We ran r2SCAN on delafossite silver aluminium oxide (No. 166) (uniaxially strained by -1.5% along [11-20]) (remark: doubtful) and found that its directionally averaged hole effective mass (harmonic mean) is 1.099 m_0.